Calculations on CaIn2CdCl6 (R3) with AM05 yield a theoretical band gap of 3.2 eV.
Calculations on tetragonal Tl2PbF2I4 (I4/mmm) with r2SCANh yield a theoretical band gap of 1.2 eV.
With HSE, we obtain for tetragonal FeBiO4 (I41/a) (under 3 GPa pressure) (remark: doubtful: the run may have ended in a false, metastable or unconverged electronic or spin state) a theoretical band gap of 0.0 eV.
Calculations on tetragonal In4Al2Sb3As3 (P-4m2) (+2.4% (001) biaxial strain, out-of-plane dimension fixed) with HSE yield a theoretical band gap of 0.2 eV.
With r2SCAN+D3(BJ), we obtain for In4TeSeS2 (P1) a theoretical band gap of 1.0 eV.
Calculations on tetragonal La2Ir3NiP4 (P-4m2) (shear strain of +1.2% between the [110] and [001] directions) with SCAN+rVV10 yield a theoretical band gap of 0.0 eV.
With HSE, we obtain for orthorhombic SrCu3InS4 (Ama2) a theoretical band gap of 1.9 eV.
Calculations on tetragonal Ba2Mo2PO5 (P4/mmm) with HSE yield a theoretical band gap of 0.0 eV.
Calculations on tetragonal Fe6CoSi7 (P4/mmm) with GGA-PBEsol yield a theoretical band gap of 0.0 eV.
Calculations on rhombohedral In3Al4As4Bi3 (R3m) (under 4 GPa pressure) with BEEF-vdW yield a theoretical band gap of 0.0 eV.
With optPBE-vdW, we obtain for rhombohedral MgRh4Ga3 (R-3m) (under 8 GPa pressure) a theoretical band gap of 0.0 eV.
When Al2S3 (P61) is measured, the band gap is 4.1 eV. Calculations on orthorhombic Al2S3 (Pna21) with DD-r2SCANH yield a theoretical band gap of 3.1 eV.